First-principles data

- decomposition of surface-bound Si2H6 to surface-bound SiH3SiH2 and H on Mo(110) with 7.1 coadsorbed F atoms per nm², supercell area of 1.12 nm²: r²SCAN+rVV10//rev-vdW-DF2 (remark: the same calculation in rev-vdW-DF2 missed its lab check on clean surfaces' barriers; the layer rearranges into a higher form than its reference, and a lower one may exist; an adsorbate has partly split; an adsorbed state may be short-lived; it may split as it lands; the barrier may be far too high, as the path may not begin at the reactant's lowest pose) activation energy (Ea) relative to the adsorbed reactant state 0.29 eV
- reaction Ru(dmpd)2* → Ru(CH3C(CH)CHC(CH2)CH3)(dmpd)* + H* on Ru(0001) precovered with 10.1 H per nm², 1.59 nm² cell, dmpd: 2,4-dimethylpentadienyl: rev-vdW-DF2 (remark: this method missed its lab check on clean surfaces' barriers; the barrier may be too high, as the path starts above the reactants' lowest state; the search may have missed a lower arrangement of the layer; only an estimate, as no saddle converged) activation energy (Ea) relative to the adsorbed reactant state 0.47 eV